NaLiC2 (C2/c) | PET-OMat-S (machine-learned potential) | formation energy 0.1 eV/atom